Computed values

r²SCAN gives Ru$_{5}$Pt (P$\bar{6}$2m) a spectral width of the hyperbolic regime of 0.00 eV and an avg. Im ε$_{inter}$ for λ from 800 to 2500 nm of 88.